Simulation summary

Calculations on the transition state of the gas-phase reaction Ru(C2H5)Cp(CO)2 + Si(OH)(OSiH3)3 → Ru(C2H5)(OH)(CO)2 + Si(OSiH3)3(cyclo[CHCHCHCHCH]) (singlet path, step 2 of 2; second reactant: a molecular model of a lone silanol; surface modeled: silica) with ωB97X-D3(BJ) (remark: another of the model's groups binds in the highest saddle, which may lie too low) yield a magnitude of the imaginary vibrational frequency of 73 1/cm, a ruthenium–oxygen interatomic distance for the additional bond joining the reactants of 2.32 angstrom, a Ru–O Mayer BO (additional inter-reactant bond) of 0.15 and a sum of Hirshfeld charges on the atoms of the first reactant of 0.23 e.

With ωB97X-D3(BJ), we obtain for the transition state of the gas-phase ligand exchange Hf(N(CH3)2)4 + SiCl4 → Hf(N(CH3)2)3Cl + SiCl3N(CH3)2 (on the singlet potential energy surface) a magnitude of the imaginary vibrational frequency of 44 1/cm, a hafnium–chlorine interatomic distance for the additional bond joining the reactants of 2.95 angstrom, a Hf–Cl Mayer BO (additional inter-reactant bond) of 0.26 and a sum of Hirshfeld charges on the atoms of the first reactant of 0.06 e.

Calculations on the saddle point for the gas-phase WO2Cl2 + GeH4 → WH(O)2Cl + GeH3Cl ligand-exchange reaction (on the singlet potential energy surface) with ωB97X-D3(BJ) yield a magnitude of the imaginary vibrational frequency of 268 1/cm, a tungsten–germanium interatomic distance for the additional bond joining the reactants of 3.23 angstrom, a W–Ge Mayer BO (additional inter-reactant bond) of 0.15 and a sum of Hirshfeld charges on the atoms of the first reactant of -0.19 e.

Calculations on the CoCl2 + HCOOH → Co(HCOO)Cl + HCl TS (protolysis, gas phase) (quartet PES) with ωB97X-D3(BJ) yield a magnitude of the imaginary vibrational frequency of 192 1/cm, a sum of Hirshfeld charges on the atoms of the first reactant of 0.12 e and a total spin population on the atoms of the first reactant of 2.90.

With ωB97X-D3(BJ), we obtain for the transition state of the gas-phase reaction WF6 + Si(NH2)(OSiH3)3 → W(NH2)F5 + SiF(OSiH3)3 (singlet path, step 1 of 2; second reactant: a molecular model of an amino group on oxide; surface modeled: silicon oxynitride) a magnitude of the imaginary vibrational frequency of 60 1/cm and a sum of Hirshfeld charges on the atoms of the first reactant of -0.04 e.

Calculations on the TS of the protolysis HfCl4(g) + HN(CH3)2(g) → Hf(N(CH3)2)Cl3(g) + HCl(g) (on the singlet potential energy surface) with ωB97X-D3(BJ) yield a magnitude of the imaginary vibrational frequency of 33 1/cm and a sum of Hirshfeld charges on the atoms of the first reactant of -0.07 e.

Calculations on the transition state for the gas-phase silylation reaction In(CH3)3 + Si2Cl6 → In(SiCl3)(CH3)2 + SiCl3CH3 (reaction step 1 of 2 on the singlet potential energy surface) with ωB97X-D3(BJ) yield a magnitude of the imaginary vibrational frequency of 168 1/cm, an indium–chlorine interatomic distance for the additional bond joining the reactants of 2.77 angstrom, an In–Cl Mayer BO (additional inter-reactant bond) of 0.26 and a sum of Hirshfeld charges on the atoms of the first reactant of 0.08 e.

With ωB97X-D3(BJ), we obtain for the transition state of the gas-phase silylation VCl4 + SiH4 → V(SiH3)Cl3 + HCl (doublet path) a magnitude of the imaginary vibrational frequency of 629 1/cm, a vanadium–hydrogen interatomic distance for the additional bond joining the reactants of 1.88 angstrom, a V–H Mayer BO (additional inter-reactant bond) of 0.20, a chlorine–silicon interatomic distance for the additional bond joining the reactants of 2.78 angstrom, a Cl–Si Mayer BO (additional inter-reactant bond) of 0.17 and a sum of Hirshfeld charges on the atoms of the first reactant of -0.14 e.